Simulation summary

monoclinic CeKLiO3 (P2_1/m, #11) was studied in DFT-HSE06, where its calculated E_g (direct) equals 4.29 eV and its calculated band gap in the presence of spin-orbit coupling equals 4.16 eV.

Within DFT-HSE06, MFM-300(V(III)) (C16H8O10V2) is found to have a calculated E_g (direct) of 3.14 eV.

YCoAl4 (Pmma) was studied in DFT-r2SCAN, where its real part ε_1 of the complex permittivity for 633 nm light equals -0.65 and its imaginary part of the dielectric constant at a wavelength of 633 nm equals 27.

orthorhombic Hg2O3Zn (Cmc2_1, #36) was studied in DFT-r2SCAN, where its imaginary part of the dielectric constant due to interband transitions at 3 eV equals 2.9 and its imaginary part of the dielectric constant due to interband transitions at 5 eV equals 2.0.

Ca2TaN3 (Cmce) was studied in DFT-r2SCAN, where its heat of formation equals -1.37 eV per atom.

MnPa2SeS4 (C2/m) was studied in DFT-r2SCAN, where its plasma frequency ω_p equals 0.52 eV, its Fermi velocity v_F (rms) equals 1.55 ×10⁵ m/s, its product of resistivity and mean free path equals 294 ×10⁻¹⁶ Ω m², its lowest free-carrier plasma energy equals 0.15 eV, its maximum plasma frequency equals 0.64 eV and its resistivity–mean free path product along the best axis equals 191 ×10⁻¹⁶ Ω m².

Within r2SCAN+rVV10, monoclinic Br5CsLiY (C2/c, #15) is found to have a Li–Br nearest-neighbor distance of 2.51 angstrom, an Y–Br nearest-neighbor distance of 2.77 angstrom and a Cs–Br nearest-neighbor distance of 3.50 angstrom.

Au6In2Ga (P-3m1) was studied in DFT-r2SCAN, where its imaginary part of the dielectric constant due to interband transitions at 0.5 eV equals 45, its imaginary part of the dielectric constant due to interband transitions at 0.75 eV equals 47, its imaginary part of the dielectric constant due to interband transitions at 1 eV equals 42, its imaginary part of the dielectric constant due to interband transitions at 1.25 eV equals 32, its imaginary part of the dielectric constant due to interband transitions at 1.5 eV equals 24 and its imaginary part of the dielectric constant due to interband transitions at 2 eV equals 11.

tetragonal Al4Ca2SnZn3 (P-4m2, #115) was studied in DFT-r2SCAN, where its imaginary part of the dielectric constant due to interband transitions at 3 eV equals 20 and its imaginary part of the dielectric constant due to interband transitions at 5 eV equals 5.1.

monoclinic O8S2ScTl (C2/m, #12) was studied in DFT-r2SCAN, where its b-axis electron effective mass equals 1.3 m_0 and its electron effective mass m_e* along the a direction equals 19 m_0.

orthorhombic ordered La2SbTe0.5S0.5 (Imma, #74) was studied in r2SCAN+rVV10, where its La–S nearest-neighbor distance equals 3.09 angstrom, its La–Sb nearest-neighbor distance equals 3.15 angstrom and its La–Te nearest-neighbor distance equals 3.21 angstrom.

Within DFT-r2SCAN, tetragonal MnPd2Zn (P4/mmm, #123) is found to have an average volume per atom of 14.5 Å3/atom.